{"compound": "trigonal Cd9 S1 Se3 Te5", "space_group": "P31m, No. 157", "system": "intermediate pair configuration", "method": "HSE06", "calculated max. energy gap near EF [eV]": 1.182, "calculated HOMO-LUMO energy gap ΔEHL [eV]": 1.182, "energy change ΔE on forming the pair from isolated defects [eV]": -0.068}
{"compound": "Zr4ZnGaC2", "space_group": "P-6m2", "system": "Ta substituting for Zr (site 1 of 2), 1 in 16", "method": "r2SCAN+D3(BJ)-ATM", "electronic density of states near the Fermi level (within about 0.4 eV) [states/eV per atom]": 0.498}